Simulation summary

## Zn2GeP2Cl2 (C2), sheet, 1 layer
revPBE+D3(BJ) results
cleavage energy: 0.56 J/m²

## Bi1 S1 Sb1 Te2 (R3m), two-dimensional structure, 2 layers
PET-OMat-S+D3(BJ) (machine-learned potential) results
cleavage energy: 0.36 J/m²

## InGaSe3 (indium gallium selenide) (R3m), two-dimensional structure, 1 layer
PET-OMat-S+D3(BJ) (machine-learned potential) results
cleavage energy: 0.39 J/m²

## As1 Ga2 Sb1 (P4mm), two-dimensional structure, 1 layer
PBE+D3(BJ) results
cleavage energy: 0.69 J/m²

## S1 Se1 Sn1 (P3m1), two-dimensional structure, 1 layer
PET-OMat-S+D3(BJ) (machine-learned potential) results
cleavage energy: 0.34 J/m²

## As2 Se3 (C2/m), two-dimensional structure, 1 layer
SevenNet-l3i5+D3(BJ) (machine-learned potential) results
cleavage energy: 0.43 J/m²

## W2MoS3Se3 (Cm), sheet, 2 layers
PBE+D3(BJ) results
cleavage energy: 0.57 J/m²

## Mo2 S3 Se1 (P21/m), two-dimensional structure, 2 layers
rev-vdW-DF2 results
cleavage energy: 0.38 J/m²

## Hf2 S2 Se4 Zr1 (Cm), two-dimensional structure, 2 layers
SevenNet-0+D3(BJ) (machine-learned potential) results
cleavage energy: 0.44 J/m²

## InGaS2 (indium gallium sulfide) (R3m), two-dimensional structure, 2 layers
PET-MAD-S 1.6+D3(BJ) (machine-learned potential) results
cleavage energy: 0.32 J/m²

## InGaSe2 (R3m), sheet, 1 layer
PET-MAD-S 1.6+D3(BJ) (machine-learned potential) results
cleavage energy: 0.30 J/m²

## Pt1 S2 Se2 Sn1 (Pm), two-dimensional structure, 3 layers
r²SCAN results
remark: doubtful: it includes the strain energy of another functional's geometry
cleavage energy: -0.02 J/m²

## Bi3 Sb1 Te6 (Cm), two-dimensional structure, 2 layers
r2SCAN+D3(BJ) results
cleavage energy: 0.32 J/m²

## HfTiSe2Te2 (Pm), sheet, 1 layer
r2SCAN+D3(BJ) results
cleavage energy: 0.37 J/m²

## Ga6TeSe5 (Cm), sheet, 1 layer
SevenNet-l3i5+D3(BJ) (machine-learned potential) results
cleavage energy: 0.29 J/m²

## Hf2VSe6 (hafnium vanadium selenide) (C2/m), two-dimensional structure, 1 layer
PBE+D3(BJ) results
cleavage energy: 0.49 J/m²

## Br2 Cd1 Cl2 Mg1 (Cm), two-dimensional structure, 1 layer
PBE+D3(BJ) results
cleavage energy: 0.19 J/m²

## Se1 Te1 W1 (Pm), two-dimensional structure, 1 layer
LDA results
cleavage energy: 0.31 J/m²

## Ga3 In3 Se4 Te2 (Cm), two-dimensional structure, 2 layers
PBE+D3(BJ) results
cleavage energy: 0.32 J/m²

## Bi1 I6 Sb1 (R3), two-dimensional structure, 3 layers
PBE+D3(BJ) results
cleavage energy: 0.22 J/m²

## In2SeS (Cm), sheet, 2 layers
PBE+D3(BJ) results
cleavage energy: 0.31 J/m²

## S3 Se5 Sn4 (Cm), two-dimensional structure, 2 layers
r2SCAN+D3(BJ)-ATM results
cleavage energy: 0.25 J/m²

## Hf2ZrS4Te2 (C2/m), sheet, 1 layer
PBE+D3(BJ) results
cleavage energy: 0.38 J/m²

## Bi1 Ge1 Sb1 Te4 (R3m), two-dimensional structure, 2 layers
LDA results
cleavage energy: 0.35 J/m²

## WMoSe2Te2 (Pmn21), sheet, 1 layer
PET-MAD-S 1.6+D3(BJ) (machine-learned potential) results
cleavage energy: 0.45 J/m²

## Pt1 Se3 Te1 Ti1 (Cm), two-dimensional structure, 2 layers
PBE+D3(BJ) results
cleavage energy: 0.52 J/m²

## rhombohedral MoS2, two-dimensional structure, 2 layers
PBE+D3(BJ) results
cleavage energy: 0.55 J/m²

## r-BN, two-dimensional structure, 2 layers
LDA results
cleavage energy: 0.34 J/m²

## Ge1 Se8 Sn3 (P2/m), two-dimensional structure, 2 layers
PBE+D3(BJ) results
cleavage energy: 0.38 J/m²

## 1T-HfSe2 (P-3m1), two-dimensional structure, 1 layer
MACE-MPA-0+D3(BJ) (machine-learned potential) results
cleavage energy: 0.44 J/m²

## S1 Se1 W1 (Imm2), two-dimensional structure, 2 layers
rev-vdW-DF2 results
cleavage energy: 0.40 J/m²

## Ge2CO2 (I-4m2), sheet, 1 layer
SevenNet-0+D3(BJ) (machine-learned potential) results
cleavage energy: 0.48 J/m²